Simulation summary

bare (100)-oriented copper surface, ordered monolayer of the alkyne C14H26 (R-C≡CH → RCC* + ½ H2, R = dodecyl), molecules packed at 4.51 per nm², 2 to a cell
functional: BEEF-vdW on rev-vdW-DF2 geometries
remark: this kind of calculation missed its lab check; such changes were mostly too negative
work function change upon coating: -1.62 eV

bare m-HfO2(-111) surface, ordered monolayer of the thiol C18H38S (R-SH → RS* + H*, R = octadecyl, H* on a surface anion), molecules packed at 4.58 per nm², 2 to a cell
functional: rev-vdW-DF2
remark: this kind of calculation missed its lab check; such changes were mostly too negative; protons moved, so the layer isn't quite the equation's product
ΔΦ (vacuum level shift, no band bending): -0.67 eV